Computed values

r2SCAN run on Al4LiPd2 (space group R-3m) finished: magnetic moment per atom = 0.00 μB per atom